First-principles data

r²SCAN+rVV10 gives Fr$_{2}$HgSe$_{2}$ (Pbam) a mean atomic volume of 41.9 Å^3/atom.
r2SCAN meta-GGA predicts that CuSeF (P2/m) has a mean atomic volume of 15.5 Å^3/atom.
r2SCAN meta-GGA gives Pa$_{2}$CHTe$_{2}$ (Ibam) a mean atomic volume of 20.8 Å^3/atom.
r2SCAN meta-GGA predicts that BaPd5Sb2 (Immm) has a mean atomic volume of 20.9 Å^3/atom.